Computed values

r²SCAN run on NaPbGaF6 [P312] finished: volume = 15 Å³ per atom
r²SCAN run on tetragonal MgRhSn [P4/nmm, No. 129] finished: volume = 19 Å³ per atom
r²SCAN+rVV10 run on Y4Sb2PSe [P2/m] finished: volume = 26 Å³ per atom
r²SCAN+U run on tetragonal copper(II) hexafluorotitanate [I4/mmm, No. 139] finished: volume = 15 Å³ per atom
r²SCAN run on TiTa2Rh [P4mm] finished: volume = 16 Å³ per atom
r²SCAN+U run on monoclinic BeMnPaO5 [C2/c, No. 15] finished: volume = 11 Å³ per atom
r²SCAN run on YPd2Al9 [I41/amd] finished: volume = 17 Å³ per atom
r²SCAN+rVV10 run on monoclinic KAgHgBr4 [P2_1/m, No. 11] finished: volume = 30 Å³ per atom